Computed values

* Sc(Me-amd)Cp2 adsorbed on Al/Sc-terminated Al3Sc(111) precovered with 2.0 (Cp) per nm², 2.03 nm² cell, Me-amd: N,N'-dimethylacetamidinate: rev-vdW-DF2 nearest surface Sc distance from adsorbate C 2.82 Å, length of the longest Sc-N bond within the adsorbed species 2.18 Å, length of the longest C-N bond within the adsorbed species 1.45 Å, length of the longest Sc-C bond within the adsorbed species 2.59 Å, length of the longest C-C bond within the adsorbed species 1.50 Å